At the r²SCAN level, a (11-21)-oriented surface of O4SnSr2 (space group P-62m, #189) shows a γ_surf of 1.08 J/m².
According to r²SCAN, a (2 0 1)-oriented surface of AlInLi2 (space group Pmma, #51) has a γ_surf of 0.65 J/m².
According to r²SCAN, a (1 0 0)-oriented surface of NiPtS2 (space group P42/m, #84) (non-spin-polarized) has a γ_surf of 1.04 J/m².
At the r²SCAN+rVV10 level, the (0001) surface of NiPtS2Br2 (space group P-3m1) shows a γ_surf of 0.14 J/m².
According to r²SCAN, a (1 0 0)-oriented surface of tetragonal O3PbTi (space group P4mm, #99) has a γ_surf of 0.82 J/m².
According to r²SCAN+D4, a (10-12)-oriented surface of Si2Zn (space group P63/mmc, #194) has a γ_surf of 0.76 J/m².
At the r²SCAN level, the (071) surface of Cu3Mg4Hg4Ga3Te14 (space group C222) shows a γ_surf of 0.30 J/m².
According to r²SCAN, a (11-20)-oriented surface of Co4MnY (space group P63mc, #186) has a γ_surf of 1.82 J/m².
At the r²SCAN level, the (011) surface of RbBiF4 (space group Ama2) (remark: perhaps lowered by a distortion) shows a γ_surf of 0.24 J/m².
At the r²SCAN+rVV10 level, a (01-11)-oriented surface of OsPt2 (space group P-3m1, #164) shows a γ_surf of 2.38 J/m².
At the r²SCAN level, a (3 1 1)-oriented surface of NbO3Tl (space group Fd-3m, #227) shows a γ_surf of 0.82 J/m².
At the r²SCAN level, a (0 1 0)-oriented surface of Ca2O4Sn (space group Pbca, #61) shows a γ_surf of 1.18 J/m².
According to r²SCAN, the (10-10) surface of MnCo3 (space group P63/mmc) has a γ_surf of 1.89 J/m².
According to r²SCAN, a (1 0 1)-oriented surface of defect chalcopyrite Ga2MnS4 (remark: may be polar) has a γ_surf of 0.62 J/m².
At the r²SCAN+rVV10 level, a (0 2 1)-oriented surface of ClF6O2P (space group C2/c, #15) (remark: perhaps lowered by a distortion) shows a γ_surf of 0.26 J/m².
At the r²SCAN level, a (1 1 0)-oriented surface of Ca3Ga2O12Si3 garnet (remark: may be polar) shows a γ_surf of 1.98 J/m².